DFT results

| Formula | Space group | System | Functional | Computed direct gap Eg,dir [eV] | experiment |
|---|---|---|---|---|---|
| Pb2ZrSnO6 | Cm | +2.4% biaxial strain in the (001) plane | HSE06@PBE | 3.664 | - |
| BaCaHf2O6 | Fm-3m | - | HSE03 | 4.991 | - |
| Pb2WMoO8 | I-4 | +3% biaxial strain in the (100) plane, other dimensions held | optB88-vdW | 3.143 | - |
| ordered Ga₀.₈Al₀.₂As | No. 82 | - | r2SCAN+rVV10 | 1.183 | Ga0.8Al0.2As (alloy, F-43m): band gap 1.76 eV (film, low temperature, -400 mV bias, photocurrent onset) |